Simulation summary

Within hybrid DFT (HSE06), YLaSr2S4 [P2/m, no. 10] is found to have a calculated energy gap of 0.0 eV.
Zn3Pd8As2 [Cmmm, no. 65] was studied in DFT (r2SCAN), where its calculated energy gap equals 0.0 eV.
Within DFT (r2SCAN), Pd2CaSr2 [P4/mbm, no. 127] is found to have an optical reflectivity R at 450 nm of 44 %, an optical reflectivity R at 550 nm of 53 %, an optical reflectivity R at 633 nm of 51 % and an optical reflectivity R at 650 nm of 52 %.
Pt5NiP [P4/mmm, no. 123] was studied in DFT (r2SCAN), where its calculated density equals 17.1 g/cm3.
Within DFT (r2SCAN), In3La2Sr [P4/mmm, no. 123] is found to have an optical reflectivity R at 450 nm of 59 %, an optical reflectivity R at 550 nm of 63 %, an optical reflectivity R at 633 nm of 62 % and an optical reflectivity R at 650 nm of 62 %.
PdHgCuO4 [Imma, no. 74] was studied in DFT (r2SCAN), where its E_f equals -0.5 eV/atom.
Sc4GeAsSe2 [P2/m, no. 10] was studied in DFT (r2SCAN), where its ρ × λ (worst axis) equals 24.7 ×10⁻¹⁶ Ω m².
PtIrFe2 [P4/mmm, no. 123] was studied in DFT (r2SCAN), where its highest spin moment in any atom-centred sphere equals 3.27 μB. When FePt0.5Ir0.5 (alloy) is measured, the ordered moment is 3 μB (powder, for Fe, neutron diffraction).
Within r2SCAN+rVV10, ZnHfCaSb3 [P2_1/m, no. 11] is found to have a n(Hf 5d) per atom summed over filled states of 3.0, an occupied Hf 5d band center relative to the Fermi level of -2.49 eV, a n(Zn 3d) per atom summed over filled states of 10, an occupied Zn 3d band center relative to the Fermi level of -7.49 eV, a n(Sb 5s) per atom summed over filled states of 1.7 and an occupied Sb 5s band center relative to the Fermi level of -9.15 eV.
Within DFT (r2SCAN), PdRhTiGe [I-4m2, no. 119] is found to have an imaginary dielectric function ε_2 (interband only) at 3 eV of 20 and an imaginary dielectric function ε_2 (interband only) at 5 eV of 8.2.
Within DFT (r2SCAN), In2AgMg [R-3m, no. 166] is found to have an imaginary dielectric function ε_2 (interband only) at 3 eV of 7.7 and an imaginary dielectric function ε_2 (interband only) at 5 eV of 1.7.
Fe2CuBa2F14 [C2/c, no. 15] was studied in r2SCAN+U, where its cell volume per atom equals 14 Å³ per atom.
Within DFT (r2SCAN), PdRhTi2 [P4/mmm, no. 123] is found to have an E_f of -0.6 eV/atom.
Within DFT (r2SCAN), Al6IrFe5 [Cmmm, no. 65] is found to have an E_f of -0.4 eV/atom.
ScAu8Zn4 [I4/mmm] was studied in DFT (r2SCAN), where its N(E_F) including spin-orbit coupling equals 0.33 per eV per atom.
CaMg3Cu [Cmmm] was studied in DFT (r2SCAN), where its σ_abs/V for a small spherical nanoparticle in water at λ = 400–700 nm equals 20 μm²/μm³ and its σ_abs/V for a small spherical nanoparticle in water at λ = 700–1350 nm equals 3.0 μm²/μm³.
EuSrBr2F2 [P4mm, no. 99] was studied in r2SCAN+rVV10, where its nearest-neighbour bond length d(Sr–F) equals 2.49 Å, its nearest-neighbour bond length d(Eu–F) equals 2.51 Å, its nearest-neighbour bond length d(Eu–Br) equals 3.18 Å and its nearest-neighbour bond length d(Sr–Br) equals 3.20 Å.
Within DFT (r2SCAN), Ti3La2O9 [P2_1, no. 4] is found to have an energy offset between the first and second valence bands of 0.00 eV.
Within DFT (r2SCAN), Al8Pd4Y [I4/mmm, no. 139] is found to have an imaginary dielectric function ε_2 (interband only) at 3 eV of 16 and an imaginary dielectric function ε_2 (interband only) at 5 eV of 7.7.
MnSbSe2Cl [C2/m, no. 12] was studied in r2SCAN+rVV10, where its calculated energy gap equals 1.5 eV.
Within DFT (r2SCAN), AuAg5 [P-62m, no. 189] (remark: metallic, and in good metals electrons carry most of the heat) is found to have a κ_el at 300 K from the Wiedemann–Franz relation of 270 W/(m K), a Pugh's ratio B/G of 3.71, a longitudinal wave speed c_L of 3.57 km/s, a transverse sound velocity of 1.59 km/s, a Debye velocity of 1.80 km/s, a Debye temp. of 207 K and a glass limit of κ_lat of 0.56 W/(m K).
SnIrNi4 [C2/m, no. 12] was studied in DFT (r2SCAN), where its cell volume per atom equals 13 Å³ per atom.
Cr4K2O13 [Pc, no. 7] was studied in DFT (r2SCAN), where its E_hull equals 22 meV atom⁻¹, its cohesive energy equals 4.64 eV/atom and its calculated density equals 2.72 g/cm3. In the lab, Cr4K2O13 (Pc) shows a density of 2.66 g/cm³ (X-ray density, X-ray diffraction).
Within DFT (r2SCAN), CuMgSi2As4 [I-4, no. 82] is found to have an optical reflectivity R at 450 nm of 38 %, an optical reflectivity R at 550 nm of 31 %, an optical reflectivity R at 633 nm of 25 % and an optical reflectivity R at 650 nm of 24 %.
Within r2SCAN+U, Cr3In2O8 [C2/m, no. 12] is found to have a n(O 2p) per atom summed over filled states of 4.9 and an occupied O 2p band center relative to the Fermi level of -3.59 eV.
Within DFT (r2SCAN), RbCsSeF6 [P3m1, no. 156] is found to have an E_hull of 4 meV atom⁻¹, a cohesive energy of 3.42 eV/atom and a calculated density of 4.27 g/cm3.
UCaBa2O6 [P2_1/c, no. 14] was studied in DFT (r2SCAN), where its cell volume per atom equals 16 Å³ per atom.
Within r2SCAN+U, WIn2TlF8 [C2/m, no. 12] is found to have an electron effective mass of 0.68 m0.
Pd3YCa2 [Cmmm, no. 65] was studied in DFT (r2SCAN), where its width of the hyperbolic frequency range equals 0.00 eV and its interband ε_2 averaged over 800–2500 nm equals 28.
IrNiNaO4 [Imma, no. 74] was studied in hybrid DFT (HSE06), where its calculated energy gap equals 1.0 eV.
Al2GaPtBa [I4mm, no. 107] was studied in DFT (r2SCAN), where its ω_p equals 4.72 eV, its v_F,rms equals 6.66 ×10⁵ m/s, its ρ_0λ product equals 15.4 ×10⁻¹⁶ Ω m², its minimum unscreened plasma frequency equals 4.35 eV, its maximum plasma frequency equals 4.89 eV and its resistivity scaling figure of merit ρλ for the best axis equals 13.6 ×10⁻¹⁶ Ω m².
CuCrTiS4 [Pnma] was studied in DFT (r2SCAN), where its m_e* (DOS) equals 6.0 m0, its conduction-band effective DOS at 300 K equals 3.6e+20 per cm³, its spacing of the two lowest conduction bands in the spin channel of the CBM equals 0.00 eV, its valence-band hole effective mass equals 0.59 m0, its hole DOS effective mass equals 0.52 m0 and its valence-band effective DOS at 300 K equals 9.5e+18 per cm³.